(11-20)-oriented trigonal GaAl3AsSb3 surface (P3m1), 6.4-Å-thick slab by r2SCAN+SOC (remark: doubtful: it includes the strain energy of another functional's geometry) => surface energy per unit area 0.6 J/m²
(010)-oriented monoclinic Sr2Bi2O2S3 surface (C2/m), 4.0-Å-thick slab by HSE06 => surface energy per unit area 0.4 J/m²
(100)-oriented tetragonal ThOsSi3 surface (I4mm), 10.5-Å-thick slab by SevenNet-l3i5 (machine-learned potential) => surface energy per unit area 1.2 J/m²
AuAl8 (I4/mmm), (001) surface, 4.0 Å film by r2SCAN => surface energy per unit area 1.0 J/m²
(100)-oriented tetragonal Cd5OS4 surface (I-4m2), 4.1-Å-thick slab by r2SCAN+D3(BJ) (remark: doubtful: the cells may differ in a second way, such as a distortion that only some of them made, so their differences needn't come from the stated change) => surface energy per unit area 0.6 J/m²
(11-20)-oriented rhombohedral CsLaTe2 surface (R-3m), 9.4-Å-thick slab by r2SCAN => surface energy per unit area 0.4 J/m²
(001)-oriented orthorhombic TiTa2Ge6 surface (C222), 20.2-Å-thick slab by PBEsol => surface energy per unit area 2.1 J/m²
MgCd3S3Se (P3m1), (11-20) surface, 6.2 Å film by r2SCAN+SOC (remark: doubtful: it includes the strain energy of another functional's geometry) => surface energy per unit area 0.5 J/m²
(100)-oriented tetragonal perovskite cesium strontium chloride surface, 15.5-Å-thick slab by r2SCAN => surface energy per unit area 0.3 J/m²
(100)-oriented monoclinic Fe5Rh surface (C2/m), 12.9-Å-thick slab by MACE-MPA-0 (machine-learned potential) => surface energy per unit area 2.4 J/m²
(100)-oriented tetragonal Zr4Cu3 surface (I4/mmm), 8.0-Å-thick slab by r2SCAN => surface energy per unit area 2.0 J/m²
(10-11)-oriented rhombohedral Li2BaCd2Ge2 surface (R-3m), 7.8-Å-thick slab by PET-MAD-S 1.6 (machine-learned potential) => surface energy per unit area 0.7 J/m²
(110)-oriented tetragonal Sr3MgIn2 surface (P4/mmm), 5.7-Å-thick slab by PBEsol (remark: doubtful: this method may have relaxed the cell to another structure than the given one) => surface energy per unit area 0.6 J/m²
(110)-oriented orthorhombic Fe5CoPt4 surface (Pmmm), 6.5-Å-thick slab by PET-OMat-S (machine-learned potential) => surface energy per unit area 1.8 J/m²
(110)-oriented tetragonal SrCa2Au surface (P4mm), 10.6-Å-thick slab by HSE12s+SOC (remark: doubtful: it includes the strain energy of another functional's geometry) => surface energy per unit area 0.5 J/m²
Au2SbTe (R-3m), (11-20) surface, 8.1 Å film by HSE06 (remark: doubtful: it includes the strain energy of another functional's geometry) => surface energy per unit area 0.4 J/m²
(110)-oriented tetragonal Au4Ag4Sn surface (I4/mmm), 6.3-Å-thick slab by HSE06 (remark: doubtful: it includes the strain energy of another functional's geometry) => surface energy per unit area 1.0 J/m²
(010)-oriented monoclinic Ni7Al3 surface (C2/m), 7.3-Å-thick slab by WC (remark: doubtful: it includes the strain energy of another functional's geometry) => surface energy per unit area 2.7 J/m²
(110)-oriented tetragonal MgHf2Zr surface (P4mm), 4.4-Å-thick slab by r2SCAN => surface energy per unit area 1.5 J/m²
(001)-oriented tetragonal NbNi2 surface (I4/mmm), 15.6-Å-thick slab by LDA (remark: doubtful: it includes the strain energy of another functional's geometry) => surface energy per unit area 2.8 J/m²
(11-20)-oriented trigonal CsTiO6I surface (P312), 10.4-Å-thick slab by SevenNet-l3i5 (machine-learned potential) => surface energy per unit area 0.5 J/m²
(0001)-oriented trigonal MnPt2Ni9 surface (P-3m1), 6.2-Å-thick slab by PBEsol => surface energy per unit area 2.0 J/m²
(110)-oriented half-Heusler MgCuSb surface (F-43m), 4.4-Å-thick slab by PET-OMat-S (machine-learned potential) => surface energy per unit area 0.7 J/m²
A15 Fe (Pm-3n), (001) surface, 11.6 Å film by PBEsol => surface energy per unit area 2.9 J/m² [observed: Fe (phase not stated): mean surface energy = 2.08 J/m² (at the melting point)]